Computed values

Within ωB97M-V//ωB97X-D3(BJ), gaseous MnCp(CO)(PH3) (name: carbonyl(cyclopentadienyl)(phosphine)manganese) (remark: a ground state's spin is unsure) is found to have an electronic energy of the quintet relative to the triplet of 0.40 eV.